With HSE06 on r²SCAN geometries, we obtain for a Ga atom (bonded to 4 O; 3.95 Å from the defect) at interstitial H (charge -1; as H on metal; nearest metals Zn at 1.8 Å, In at 1.9 Å, Zn at 2.5 Å, Ga at 2.8 Å and In at 3.1 Å) in low-density a-InGaZnO₄ (ρ = 5.53 g/cm³) (remark: such values missed their lab check; a learned potential made the glass; usually not the lowest form at this charge) a quadrupole coupling C_Q of ⁷¹Ga of -12.4 MHz.
Calculations on Te_W in free-standing monolayer 2H-WTe₂ with r²SCAN+rVV10 yield a most stable charge with Fermi level in mid gap of 0.00 e.
With harmonic transition-state theory on optB88-vdW//rev-vdW-DF2, we obtain for the splitting of C₂H₅* into CH₃* and CH₂* on the TaSi₂(101̄2) surface with silicon as the outermost layer (remark: the same calculation in rev-vdW-DF2 missed its lab check on barriers; the surface itself rearranges) a log10 of the backward rate constant in s⁻¹ (300 °C, per site at unit coverages) of -4.0.
With detailed balance with unit sticking on optB88-vdW//rev-vdW-DF2, we obtain for SiH3Cl adsorbed on Si-terminated tetragonal MoSi2(112) (remark: the same calculation in rev-vdW-DF2 missed its lab check on binding energies) a log10 of the desorption rate constant in s⁻¹ (200 °C) of 11.3, a log10 of the desorption rate constant in s⁻¹ (300 °C) of 11.8 and a log10 of the desorption rate constant in s⁻¹ (400 °C) of 12.1.
With scalar-relativistic Hartree-Fock, we obtain for an isolated pair of neutral Kr and Tc atoms (lowest electronic state found, relative to the separate atoms) (remark: not checked against measurements) an interaction energy (0.7 Å apart) of 758.0 eV, an interaction energy (0.8 Å apart) of 477.4 eV, an interaction energy (0.9 Å apart) of 307.2 eV, an interaction energy (1 Å apart) of 199.7 eV, an interaction energy (1.1 Å apart) of 130.6 eV and an interaction energy (1.2 Å apart) of 87.46 eV.
Calculations on cubic C [Fd3̄m] (under a constant hydrostatic pressure of 8 GPa, in tension along [111], other stresses relaxed, stress and strain counted from the hydrostatic state) with RPBE yield a true tensile stress (at 1% tensile strain) of 11.6 GPa, a true tensile stress (at 2.5% tensile strain) of 27.7 GPa, a true tensile stress (at 5% tensile strain) of 50.6 GPa, a true tensile stress (at 7.5% tensile strain) of 68.5 GPa, a true tensile stress (at 10% tensile strain) of 81.1 GPa and a true tensile stress (at 12.5% tensile strain) of 86.9 GPa.
Calculations on interstitial Ru in Mo2N [I41/amd] with r²SCAN yield a Bader charge of Ru of -0.62 e, a magnetic moment of Ru of 0.0 μB, a relaxation volume of 19.3 Å³, a shortest Ru-Mo distance of 2.32 Å and a shortest Ru-N distance of 2.43 Å.
With r²SCAN+rVV10, we obtain for polar orthorhombic (Pca21) HfO2 with Gd on 6.25% of the cation sites and compensating vacancies on 1.56% of the O sites ((001) film at 0% biaxial strain, one quasi-random Hf30Gd2O63 cell, single domain, axis 1 the long one and 3 along the polarization as counted from fluorite) (remark: not checked against measurements) a piezoelectric constant e33 of -1.42 C/m², a piezoelectric constant e31 of -1.41 C/m², a piezoelectric constant e32 of -1.44 C/m², a piezoelectric constant e15 of -0.21 C/m² and a piezoelectric constant e24 of 0.60 C/m².
With HSE06 ΔSCF on r²SCAN+rVV10 geometries, we obtain for a C atom (in C4H10Al; bonded to 2 H, C and Al; one of 2 alike) of reacted AlEt3 (split into C4H10Al (on O) and C2H5 (on Si)) on dried amorphous SiO2, with strained, exposed Si and 1.4 free OH per nm² (coverage 0.69 per nm²) (remark: not checked against measurements; one small patch, and a learned potential made the glass; the surface is metastable, as it has a lower form; other products may be lower) a core-level C 1s binding-energy shift (relative to C bonded to 2 H, C and Al in gaseous AlEt3) of -0.18 eV.
Calculations on an isolated pair of neutral N and Lu atoms (lowest electronic state found, spin-unrestricted) with scalar-relativistic r²SCAN yield a net number of unpaired spins (0.5 Å apart) of 2, a net number of unpaired spins (0.6 Å apart) of 2, a net number of unpaired spins (0.7 Å apart) of 2, a net number of unpaired spins (0.8 Å apart) of 0.00, a net number of unpaired spins (0.9 Å apart) of 0.00 and a net number of unpaired spins (1.3 Å apart) of 2.
With ωB97M-V//ωB97X-D3(BJ), we obtain for the unimolecular gas-phase decomposition of the rearranged CFBr₃ monocation to CFBr₂ + Br⁺ (remark: not checked against measurements) a dissociation energy at 0 K of 3.90 eV.
Calculations on the reaction C2H5S* → C2H5* + S* at a full inhibitor layer of ethanethiol (bound by EtSH → C2H5S* + ½ H2; 5.9 per nm²) on bare molybdenum(110) (1.54 nm² cell) with transition-state theory on rev-vdW-DF2//r²SCAN+rVV10 (remark: r2SCAN+rVV10 missed its lab check on layers' densities and losses; the loss may only thin the layer; the product can fall back, so it assumes a further step that takes 1 s; the products may lie far above their lowest places) yield a log10 of the net rate per site in s⁻¹, ignoring competing reactions (150 °C) of -2.1, a log10 of the net rate per site in s⁻¹, ignoring competing reactions (250 °C) of -1.7, a log10 of the net rate per site in s⁻¹, ignoring competing reactions (350 °C) of -1.4 and a log10 of the net rate per site in s⁻¹, ignoring competing reactions (450 °C) of -1.2.
Calculations on an N DB with two Si back bonds and one Al back bond near the Si₃N₄/Al₀.₂₅Ga₀.₇₅N interfaces on the polar faces (1.2 Å into the amorphous Si3N4 from interface 1, the metal face, (0001), of Al0.25Ga0.75N against Si3N4, total charge 0, reaction: N-H + H′2 → N-H′ + HH′) with RPBE (remark: one path at one site in one model; an end point may not be fully relaxed; the path dips below its end; not checked against measurements) yield a reaction energy (final less initial state) of 0.00 eV.
With rev-vdW-DF2, we obtain for an ordered monolayer of the thiol C11H24OS (R-SH → RS* + H*, R = 11-hydroxyundecyl, H* on a surface anion) on bare Cu2O(111) (4.84 molecules per nm², 3 per cell) (remark: a non-stoichiometric surface may be more stable; the molecules pull a cation off the surface, and may etch it) a number of gauche bonds in the tails of 0 per cell, a mean number of bonds to the surface of 2 per molecule and a mean bond length from the molecule's S to the surface's Cu of 2.17 Å.
Calculations on the reaction [C4H7O]* + HfCp(NMe2)3 → NMe2* + [C4H7O]Hf(C5H5)(NMe2)2* (HfCp(NMe2)3 = (cyclopentadienyl)tris(dimethylamido)hafnium) at a full inhibitor layer of butanal (bound by butanal → C4H7O* + ½ H2; 4.0 per nm²) on bare tungsten(110) (1.48 nm² cell, gas at 10 Pa) with transition-state theory on optB88-vdW//r²SCAN+rVV10 (remark: not checked against measurements; from a constrained structure, not a true saddle; the final products' energy is unknown; with estimated vibrations) yield a log10 of the net rate per site in s⁻¹, ignoring competing reactions (150 °C) of -51.7, a log10 of the net rate per site in s⁻¹, ignoring competing reactions (250 °C) of -43.2 and a log10 of the net rate per site in s⁻¹, ignoring competing reactions (350 °C) of -37.3.
Calculations on SiMe3F adsorbed on bare Rh(111) (coverage 1.01 per nm², intact) with r²SCAN+rVV10 yield a shortest bond from adsorbate F to surface Rh of 2.45 Å and a largest change in Si-F bond length on adsorption of 0.026 Å.
With r²SCAN, we obtain for Ca-doped antipolar orthorhombic Pbca HfO₂ with 6.25% Ca on the cation sites and 3.12% charge-compensating O vacancies on the O sites (stress-free, one quasi-random Hf30Ca2O62 cell) (remark: not checked against measurements) a calculated band gap (counting any defect levels) of 4.24 eV.
Calculations on the reaction AlH3(N(CH3)3)* → AlH3* + N(CH3)3* on Al/Ni-terminated NiAl(110) precovered with 3.7 (Cp) per nm² (1.64 nm² cell) with harmonic transition-state theory on RPBE//rev-vdW-DF2 (remark: only an estimate, as no saddle converged; may be too fast, as any rise to the separated fragments isn't counted) yield a log10 of the reaction probability per collision from the gas (300 °C, if the layer doesn't block it) of -9.9.
With r²SCAN, we obtain for Σ5 (210)[001] symmetric tilt grain boundary in fcc Al a radius of the largest interstitial hole, to the nearest nucleus of 2.34 Å.
Calculations on the Mo vacancy on Si-terminated A15 Mo3Si(110) (ideal cut, lowest-energy termination) with GGA-PBEsol (remark: the same calculation in r2SCAN missed its lab check on pure metals' adatoms) yield a migration barrier (along [001]) of 1.41 eV, an activation energy of diffusion, formation plus migration (along [001], stoichiometric crystal at 300 °C) of 3.16 eV, a migration barrier counted from the lowest metastable state on its path (along [001]) of 0.88 eV, a migration barrier (across [001]) of 3.23 eV and an activation energy of diffusion, formation plus migration (across [001], stoichiometric crystal at 300 °C) of 4.98 eV.
Calculations on the decomposition of adsorbed SiN(C(CH₃)(NCH₃))(CH₃) to adsorbed Me-amd and an adsorbed silicon atom on Cu(111) (Me-amd: N,N'-dimethylacetamidinate) with harmonic transition-state theory on rev-vdW-DF2 (remark: this method missed its lab check on barriers) yield a log10 of the forward rate constant in s⁻¹ (200 °C) of 6.4, a log10 of the forward rate constant in s⁻¹ (300 °C) of 7.4, a log10 of the forward rate constant in s⁻¹ (400 °C) of 8.2 and a log10 of the backward rate constant in s⁻¹ (300 °C, per site at unit coverages) of 11.4.
With r²SCAN, we obtain for polar orthorhombic (Pca21) ZrO2 with La on 12.5% of the cation sites and compensating vacancies on 3.12% of the O sites ((001) film at 0% biaxial strain, one quasi-random Zr28La4O62 cell, single domain, axis 1 the long one and 3 along the polarization as counted from fluorite) (remark: not checked against measurements; the polar phase is strongly distorted) a piezoelectric constant e33 of -0.36 C/m², a piezoelectric constant e31 of -0.49 C/m², a piezoelectric constant e32 of -0.78 C/m², a piezoelectric constant e15 of 0.08 C/m² and a piezoelectric constant e24 of 0.75 C/m².
With transition-state theory on RPBE//r²SCAN+rVV10, we obtain for the ligand transfer F* + GeCl4 → Cl* + GeFCl3, which hands Cl to a top Al atom (originally bonded to 3 O and 3 F) on surface-fluorinated α-Al₂O₃(0001), 15.3 F nm⁻² (1.37 nm² cell) (remark: r2SCAN+rVV10 missed its lab check on barriers; a lower path may exist; a surface atom is also pulled from its site) a log10 of the rate of crossing the barrier in s⁻¹ (from the gas at 1 Torr, per free site, 150 °C) of -43.6, a log10 of the rate of crossing the barrier in s⁻¹ (from the gas at 1 Torr, per free site, 250 °C) of -34.9 and a log10 of the rate of crossing the barrier in s⁻¹ (from the gas at 1 Torr, per free site, 350 °C) of -29.0.
Calculations on an isolated pair of neutral Be and Xe atoms (lowest electronic state found, classical scattering by the repulsive part of the potential, by centre-of-mass energy) with scalar-relativistic r²SCAN (remark: not checked against measurements) yield a momentum-transfer cross section (at 100 eV) of 2.91 Å², a momentum-transfer cross section (at 300 eV) of 1.48 Å², a momentum-transfer cross section (at 1000 eV) of 0.640 Å² and a momentum-transfer cross section (at 3000 eV) of 0.259 Å².